DFT results

Formula  Symmetry  System  Theory  Remark  E − E_bulk per atom (0 K, μ of excess atoms set to that of metallic Al) [eV atom⁻¹]  Surface energy per nominal area at 0 K (excess atoms referenced to Al metal) [J/m2]
Nb3Al  Pm-3n, #223  free-standing (100) nanofilm (thickness 0.46 nm), 3 atomic layers, both faces Al/Nb-terminated  DFT-r2SCAN  not checked against measurements; magnetic here, unlike the bulk, perhaps spuriously  0.988  2.05